| Formula | Symmetry | Case | Functional | Remark | Result |
|---|---|---|---|---|---|
| Ag$_{2}$CaLi$_{2}$As$_{2}$ | R$\bar{3}$m, no. 166 | neutral vacancy on the silver sublattice (VAg), 28 atoms per supercell, pure elements as reference | PBEsol | - | formation energy 0.46 eV |
| La2NiAl4Ge2 | I4/mmm | (100) surface, 6.3 Å film | HSE06 | - | calculated band gap 0.00 eV |
| Co$_{4}$Rh$_{2}$MoW | Amm2, no. 38 | substitutional iron impurity at the molybdenum site (FeMo), 1 of 4 replaced | PBEsol | - | lattice constant a 4.135 Å; lattice constant b 5.201 Å; lattice constant c 8.988 Å; mean distance from the doped site to its 12 nearest neighbours 2.570 Å; change in volume per atom -0.517 % |
| Rb2TeO2F4 | I4/m | Cs substituting for Rb, 1 in 8 | HSE06 | - | substitution energy -0.02 eV |
| HgCd$_{2}$S$_{2}$Se | Imm2, no. 44 | - | PBEsol | - | lowest optical phonon at the zone centre (negative if imaginary) 27.25 cm⁻¹ |
| Be2SnSiAs4 | I-4 | - | PBEsol | - | volume 20.4 Å³ per atom |
| AlScO$_{3}$ perovskite | Pnma, no. 62 | substitutional rhodium impurity at the scandium site (RhSc), 1 of 8 replaced | vdW-DF-cx | doubtful: it includes the strain energy of another functional's geometry | substitution energy 8.63 eV |
| InGaZnO4 | R3m | Ag substituting for In, 1 in 4 | r2SCAN+rVV10 | - | net spin moment of the cell 2 μB; largest spin moment on one atom 0.757 μB |
| IrTi$_{4}$Zr(100) slab | C2/m, no. 12 | film 8.1 angstroms in thickness | r2SCAN | - | density of states within about 0.2 eV of the Fermi level 1.196 states/eV per atom |
| InGa3Te2Se2 | R3m | Cd substituting for Ga (next to 1 Ga and 3 Se), 1 in 12 | HSE06+D3(BJ) | - | calculated widest gap near the Fermi level 0.450 eV; calculated gap between filled and empty levels 0.000 eV |
| BiInScO$_{2}$ | I4mm, no. 107 | - | PBEsol | - | calculated band gap 0.00 eV |
| Cu$_{2}$Sb$_{2}$Se$_{5}$ | - | 2D sheet | HISS | - | work function 6.12 eV |
| Mg2Ir5AlB2 | P4/mbm | neutral Ir vacancy (14-fold site), 40-atom cell, from the pure elements | SevenNet-l3i5 (machine-learned potential) | - | formation energy 1.48 eV |
| La5Co2Te | Fmmm | Ni substituting for Co, 1 in 8 | r2SCAN | - | density of states within about 0.4 eV of the Fermi level 0.910 states/eV per atom |
| wurtzite MnTe | P63mc | (11-20) surface, 8.9 Å film | optB86b-vdW | not the ground state | net magnetic moment 2.48 μB per atom |
| CsNaCuP | P21/m | - | r2SCAN | - | bulk modulus 21 GPa |